HfSc$_{2}$Mg(110) surface (P4/mmm, No. 123), film 11.3 angstroms in thickness by r2SCAN => density of states within about 0.2 eV of the Fermi level 1.256 states/eV per atom
Ag$_{2}$Mg$_{4}$Ca(001) surface (P4$_{2}$/mnm, No. 136), film 6.8 angstroms in thickness by r2SCAN-L (remark: doubtful) => density of states within about 0.2 eV of the Fermi level 0.539 states/eV per atom
W$_{3}$Nb$_{4}$(0001) surface (R$\bar{3}$m, No. 166), film 13.0 angstroms in thickness by r2SCAN => density of states within about 0.2 eV of the Fermi level 0.767 states/eV per atom
NiTi$_{6}$As$_{2}$, (10$\bar{1}$0) thin film, thickness: approx. 12 Å, indexing: ordered cell, substitution: Zr for outermost Ti by PBEsol => density of states within about 0.2 eV of the Fermi level 0.900 states/eV per atom, spin polarisation near the Fermi level 1.52 %, largest spin moment on one atom 0.253 μB